First-principles data

Ta3NbO10 (space group Pm)
functional: MACE-MPA-0 (machine-learned potential)
energy of mixing from Ta2O5 and Nb2O5 in the Pbam structure: -0.355 meV/atom

TaNbO5 (space group Pmc21)
functional: rSCAN
remark: doubtful: it includes the strain energy of another functional's geometry
energy of mixing from Ta2O5 and Nb2O5 in the Pbam structure: 0.714 meV/atom

TaNb3O10 (space group Pm)
functional: rSCAN
remark: doubtful: it includes the strain energy of another functional's geometry
energy of mixing from Ta2O5 and Nb2O5 in the Pbam structure: 0.300 meV/atom